Simulation summary

DFT (PBE) predicts that wurtzite ZnS (P63mc, #186) (starting from the wurtzite structure) has an energy relative to the P63mc (form 1) structure of 2.16 meV/atom. PBE+D3(BJ) gives moissanite-6H (SiC) (P63mc starting geometry (form 2)) an energy relative to the P63mc (form 1) structure of -0.07 meV/atom.